Computed values

formula & symmetry & theory & computed direct gap E$_g$,dir [eV] \\
\hline
PdK$_2$ClBr$_3$ & Amm2, orthorhombic & HSE & 2.598 \\